DFT results

Calculations on the band of the C-Si stretch of SiH2 bonded to C and Cl (mixed with the skeletal bend at C bonded to four Si; one mode per cell) at the reacting site after the step SiH2Cl2(g) → SiH2Cl* + Cl* (at the two atoms of one dimer (bare Si and bare C)) on Si (001) (2×1 phase, H-capped elsewhere) (cell area 2.4 nm²) with rev-vdW-DF2 (remark: not checked against measurements; the product may have lower forms) yield an IR intensity per cell with the field normal to the surface of 46 km/mol.
Calculations on the band of the rock of CH3 bonded to Si (the lower in wavenumber of 2 such; 2 modes per cell) on amorphous SiO2 with 4.1 Si-CH3 per nm² (cell area 1.5 nm²) with DFT (PBEsol) (remark: not checked against measurements; one small patch, and a learned potential made the glass; rough, from few k-points) yield a per-cell infrared absorption intensity summed over x and y in the surface plane of 37 km/mol.